First-principles data

r²SCAN+rVV10 predicts that Sr6Nb7O21 (R-3) has a bulk modulus B of 198 GPa.
r²SCAN+rVV10 predicts that ordered Mg0.5Cd0.5GeAs2 (I-4) has a bulk modulus B of 63 GPa.
DFT (r2SCAN) predicts that Re7Ir (P-6m2) has a bulk modulus B of 394 GPa.
DFT (r2SCAN) predicts that NbMoN (P4/nmm) has a bulk modulus B of 304 GPa.
r²SCAN+rVV10 predicts that LiAsSe2 (R-3m) has a bulk modulus B of 50 GPa.
DFT (r2SCAN) gives Sc2InS4 (Fd-3m) a bulk modulus B of 58 GPa.
DFT (r2SCAN) gives Nb2Ni3RhZn2 (Pn-3m) a bulk modulus B of 201 GPa.
DFT (r2SCAN) gives Ti7O9N2 (C2/m) a bulk modulus B of 180 GPa.